DFT results

Task: estimate the LDA result for a (110)-oriented surface of Co<sub>5</sub>Ir<sub>4</sub> in I4/mmm (thickness t = 11.0 Å).
Answer: total magnetic moment per atom 0.8 Bohr magnetons per atom

Q: What does optB86b-vdW give for platinum substituting for palladium (Pt<sub>Pd</sub>) (next to 10 Pd and 2 Te) in Pd<sub>7</sub>Te in Fm-3m (Pt doping level: 3.57%)?
A: The DOS within ~0.4 eV of E<sub>F</sub> is 1.252 states/eV per atom.

Task: estimate the r2SCAN result for a neutral tungsten-on-molybdenum antisite defect (W<sub>Mo</sub>) in a sheet of ordered W<sub>0.5</sub>Mo<sub>0.5</sub>SeTe (36-atom simulation cell).
Answer: electron affinity (EA) 3.9 eV

Task: estimate the LDA result for zinc substituting for magnesium (Zn<sub>Mg</sub>) in Ga<sub>3</sub>Y<sub>4</sub>Mg in P4/mmm (sublattice concentration 1/4).
Answer: DOS within ~0.4 eV of E<sub>F</sub> 0.584 states/eV per atom

Task: estimate the HSE06 result for a (100)-oriented surface of Au<sub>2</sub>Pd<sub>6</sub>Zr in C2/m (thickness t = 16.8 Å) (remark: doubtful: it includes the strain energy of another functional's geometry).
Answer: surface formation energy 1.5 J/m²

Task: estimate the HSE06 result for the (10-10) surface of Mn2Co3Ge in P-3m1 (3.5 Å film) (remark: doubtful).
Answer: vacuum work function 4.2 eV

Q: What does HISS give for a (110)-oriented surface of Al<sub>2</sub>CuNi in Fm-3m (thickness t = 6.2 Å)?
A: The calculated E<sub>g</sub> is 0.0 eV.

Q: What does PBEsol give for a (001)-oriented surface of Pb<sub>8</sub>Te in I4/mmm (thickness t = 10.0 Å)?
A: The surface formation energy is 0.4 J/m².

Q: What does LDA give for gold substituting for iridium (Au<sub>Ir</sub>) in RhIrY<sub>2</sub> in Fm-3m (sublattice concentration 1/8)?
A: The DOS within ~0.4 eV of E<sub>F</sub> is 0.446 states/eV per atom.

Q: What does HSE06 give for a neutral vacant phosphorus site (Vac<sub>P</sub>) (site 4 of 8) in ordered In<sub>0.75</sub>Ga<sub>0.125</sub>Al<sub>0.125</sub>P in R3m (48-atom simulation cell) (remark: doubtful: a hybrid seldom loses a moment, so this one has probably kept a false state from its start)?
A: The calculated widest band gap in the vicinity of the Fermi level is 0.759 eV, the calculated E<sub>LUMO</sub> − E<sub>HOMO</sub> is 0.000 eV, the net μ<sub>spin</sub> per cell is 0.000 μ_B and the largest single-site spin moment (m<sub>max</sub>) is 0.000 μ_B.

Q: What does PBEsol give for a neutral yttrium-on-zinc antisite defect (Y<sub>Zn</sub>) (site 4 of 4) in Zn<sub>8</sub>Sc<sub>3</sub>Y in P3m1 (36-atom supercell, elemental reference states)?
A: The energy of formation is 1.4 eV.

Task: estimate the HISS+SOC result for the (101) surface of Ba3CaMg2 in P4/mmm (8.2 Å film).
Answer: DOS within ~0.2 eV of E<sub>F</sub> 0.934 states/eV per atom

Task: estimate the TASK result for rhenium substituting for manganese (Re<sub>Mn</sub>) (site 3 of 3) in Fe<sub>9</sub>Mn<sub>7</sub> in Pm-3m (sublattice concentration 1/14) (remark: doubtful).
Answer: DOS within ~0.4 eV of E<sub>F</sub> 1.053 states/eV per atom, degree of spin polarisation around E<sub>F</sub> -35.72 %, net μ<sub>spin</sub> per cell 86.68 μ_B and largest single-site spin moment (m<sub>max</sub>) 3.256 μ_B

Q: What does HSE06 give for Nb in Cccm?
A: The DOS within ~0.2 eV of E<sub>F</sub> is 0.771 states/eV per atom.

Q: What does HSE06 give for In<sub>2</sub>CuAuTe<sub>4</sub> in I-42m?
A: The calculated widest band gap in the vicinity of the Fermi level is 0.449 eV and the calculated E<sub>LUMO</sub> − E<sub>HOMO</sub> is 0.449 eV.

Task: estimate the PBEsol result for CuNi<sub>3</sub>Co<sub>6</sub> in Amm2.
Answer: total magnetic moment per atom 1.2 Bohr magnetons per atom

Q: What does r2SCAN give for a neutral gold-on-magnesium antisite defect (Au<sub>Mg</sub>) (11-fold site) in ZnAu<sub>2</sub>Mg<sub>4</sub> in R-3m (28-atom simulation cell)?
A: The DOS within ~0.4 eV of E<sub>F</sub> is 0.296 states/eV per atom.

Task: estimate the HISS result for the (010) surface of YHOS in P21/m (5.8 Å film).
Answer: electron affinity (EA) 1.7 eV

Q: What does HSE06 give for Cl substituting for C (site 2 of 3) in Ti8C5 in R-3m (5% Cl)?
A: The DOS within ~0.4 eV of E<sub>F</sub> is 0.323 states/eV per atom.

Experimentally, bulk CdBr2 (R-3m) has a band gap of 4.5 eV.
Q: What does r2SCAN+D4 give for a free-standing 2D crystal of CdBr<sub>2</sub> in P6<sub>3</sub>mc (4-layer slab)?
A: The calculated minimum direct band gap is 3.595 eV.

Task: estimate the r2SCAN result for the (10-11) surface of KRuO3 in R-3m (17.9 Å film).
Answer: surface formation energy 0.5 J/m²

Q: What does PET-OMat-S (machine-learned potential) give for Co<sub>2</sub>Y<sub>4</sub>Mg<sub>3</sub> in P2/m?
A: The average volume per atom is 24 Å^3/atom.

Q: What does BLYP give for a (001)-oriented surface of TaAsTe in Immm (thickness t = 12.9 Å) (remark: doubtful: it includes the strain energy of another functional's geometry)?
A: The surface formation energy is 0.6 J/m².

Task: estimate the PBEsol result for a neutral In vacancy in Pd5CuIn2 in Pbam (32-atom cell).
Answer: DOS within ~0.4 eV of E<sub>F</sub> 0.589 states/eV per atom